Task: estimate the r²SCAN result for a neutral C self-interstitial (C_i) in diamond (C) (54-atom host supercell).
Answer: total spin magnetic moment of the cell 2 μ_B

Task: estimate the PBE result for neutral antisite Zn on the Ti sublattice (Zn_Ti) in tetragonal spinel Zn2TiO4 (28-atom host supercell) (remark: doubtful: the moment doesn't fit the electron count, so bands are partly filled on this k-mesh).
Answer: total spin magnetic moment of the cell 1.333 μ_B and highest spin moment of any atom 0.128 μ_B

Q: What does r²SCAN give for a neutral Cd-on-Pt antisite in CdPtF6 (R-3) (32-atom cell) (remark: doubtful)?
A: The total spin magnetic moment of the cell is 1.998 μ_B and the highest spin moment of any atom is 0.148 μ_B.

Task: estimate the PBEsol result for a neutral O vacancy (V_O) (next to 2 Nb) in Pb2AlNbO6 (P4/mmm) (40-atom host supercell) (remark: doubtful: the moment doesn't fit the electron count, so bands are partly filled on this k-mesh).
Answer: total spin magnetic moment of the cell 0.665 μ_B and highest spin moment of any atom 0.078 μ_B

Task: estimate the PBEsol result for C substituting for N (site 4 of 4) in MgZnSi2N4 (Pc) (1 in 16).
Answer: total spin magnetic moment of the cell 1 μ_B and highest spin moment of any atom 0.328 μ_B

Task: estimate the PBE result for In substituting for Pb in PbTiO3 (Cmm2) (under +1% of biaxial strain in the (110) plane, 16.7% In).
Answer: total spin magnetic moment of the cell 1.001 μ_B

Task: estimate the PBE result for a neutral Zn vacancy (V_Zn) in spinel ZnGa2O4 (Fd-3m) (28-atom host supercell).
Answer: total spin magnetic moment of the cell 2 μ_B and highest spin moment of any atom 0.484 μ_B

Q: What does r2SCAN+rVV10 give for neutral antisite Bi on the Te sublattice (Bi_Te) (site 2 of 7) in GeBi3SbTe7 (P3m1) (36-atom host supercell) (remark: doubtful: the moment doesn't fit the electron count, so bands are partly filled on this k-mesh)?
A: The total spin magnetic moment of the cell is 0.557 μ_B and the highest spin moment of any atom is 0.079 μ_B.

Task: estimate the PBEsol result for a neutral Sn vacancy (site 1 of 2) in Sn3GeO8 (Immm) (24-atom cell).
Answer: total spin magnetic moment of the cell 3.999 μ_B and highest spin moment of any atom 0.378 μ_B

Q: What does PW91 give for a neutral vacancy (V_Si) (site 2 of 3) in open-framework Si (Si24) (Cmcm) (36-atom host supercell) (remark: doubtful: the moment doesn't fit the electron count, so bands are partly filled on this k-mesh)?
A: The total spin magnetic moment of the cell is 0.744 μ_B and the highest spin moment of any atom is 0.138 μ_B.

Q: What does PBE+D3(BJ) give for As substituting for Se (site 3 of 3) in Ga4Se3S (Pm) (1 in 12) (remark: doubtful)?
A: The total spin magnetic moment of the cell is 0.240 μ_B and the highest spin moment of any atom is 0.025 μ_B.

Task: estimate the PBE result for N replacing O (N_O) (2-fold site) in Li2Si2O5 (Ccc2) (1 out of 20).
Answer: total spin magnetic moment of the cell 1 μ_B and highest spin moment of any atom 0.803 μ_B